Simulation summary

amorphous InGaZnO4 (cooled at 270 K/ps), O atom (bonded to 2 Ga and 1 Zn; 3.35 Å from the defect) at interstitial H (charge -1; as a hydroxyl; nearest metals Zn at 2.4 Å, Zn at 2.4 Å, In at 2.5 Å, Ga at 2.6 Å and In at 2.6 Å)
functional: HSE06 on r²SCAN geometries
remark: such values missed their lab check; a learned potential made the glass; metals trap two of the electrons, and in HSE06 such forms are almost never as stable as charge +1
¹⁷O quadrupole coupling constant (C_Q): 6.07 MHz